First-principles data

[r²SCAN] monoclinic PtAgTeO6 in C2/c, T/K = 600: κL = 4.3 W/m-K, isotopically pure lattice thermal conductivity = 4.3 W/m-K, lattice thermal conductivity at a grain size of 100 nm = 3.4 W/m-K, lattice component of thermal diffusivity = 1.4 mm²/s, CV per unit volume = 3.04 MJ/(m³ K), specific-heat-weighted anharmonic phonon linewidth in percent of frequency = 2.2
[r²SCAN] tetragonal ZrHfON2 in I4mm, T/K = 600: κph ∥ a = 11 W/m-K, lattice thermal conductivity along [010] = 11 W/m-K, LTC along the c-axis = 6.3 W/m-K